DFT results

Compound, Space group, System, observed, Theory, Result
CsCl-type CoSc, -, -, -, DFT (r2SCAN), site magnetic moment (max.) 1.18 Bohr magnetons; magnetization 0.00 T; Fermi-level spin polarization magnitude 0.00 %
CaRe2O8, P-3m1, -, CaRe2O8 (phase not stated): density 4.94 g/cm³, DFT (r2SCAN), mass density 4.37 g/cm^3; cohesion energy 5.79 eV atom⁻¹
CdBaTe2, I4/mcm, -, -, r2SCAN+rVV10, bulk modulus B 38 GPa
TiMg2GeO6, R3, -, -, DFT (r2SCAN), formation enthalpy -2.77 eV atom⁻¹
InNi2Y2, Cmmm, -, -, DFT (PBEsol), modulus of rigidity 40 GPa; Young's modulus of elasticity 104 GPa
CrCs2O4, P-3m1, -, CrCs2O4 (Pnma): density 4.237 g/cm³, r2SCAN+U, mass density 4.08 g/cm^3
HfK2O3(100), Cmcm, -, -, DFT (r2SCAN), surface energy per unit area 0.51 J/m²
V3La2Sr6LiO16, Cm, -, -, r2SCAN+U, formation enthalpy -3.10 eV atom⁻¹
FeMgGe2, Pbam, -, -, DFT (r2SCAN), bulk modulus B 76 GPa
Pd3As2Se4, Pbca, -, -, DFT (PBEsol), atomic volume 18.9 Å3/atom
Zn3BeTe4, Pmn21, P on Te's site, -, "the study of a defect (r2SCAN+rVV10, against HSE06's band edges)", mid-gap defect formation energy in the most favourable chemical-potential limit -0.04 eV
PdBi2O4(111), P4/ncc, -, -, DFT (r2SCAN), surface energy per unit area 0.64 J/m²
La3Te3S, R3c, -, -, r2SCAN+rVV10, total magnetic moment per atom 0.00 μB per atom
CdBaO2, P3_121, -, -, DFT (r2SCAN), calculated band gap E_g 2.09 eV
Ga2PtNa, R-3m, -, -, DFT (r2SCAN), mass density 7.75 g/cm^3; signed distance to the hull of all other phases (positive above) 25 meV/atom; cohesion energy 3.61 eV atom⁻¹; density of states at the Fermi energy 0.28 per eV per atom
Nb10Ti2Ba4O17F2, I4/mmm, -, -, DFT (r2SCAN), formation enthalpy -2.76 eV atom⁻¹